Q: What does BEEF-vdW give for La<sub>2</sub>WN<sub>4</sub>(001) surface [Fddd, no. 70] (slab thickness = 9.8 Å) (remark: doubtful: it includes the strain energy of another functional's geometry)?
A: The surface energy per unit area is 0.99 J/m2.

Q: What does EAM (force field) give for Co<sub>4</sub>Ni<sub>3</sub>(110) surface [Immm, no. 71] (slab thickness = 4.0 Å)?
A: The surface energy per unit area is 3.06 J/m2.

Q: What does PET-OMat-S (machine-learned potential) give for ZnAl<sub>3</sub>(010) surface [C2/m, no. 12] (slab thickness = 5.6 Å)?
A: The surface energy per unit area is 0.84 J/m2.

Q: What does HSE06 hybrid DFT give for NiAu<sub>2</sub>Zn(110) surface [P4mm, no. 99] (slab thickness = 6.0 Å) (remark: doubtful: it includes the strain energy of another functional's geometry)?
A: The surface energy per unit area is 1.14 J/m2.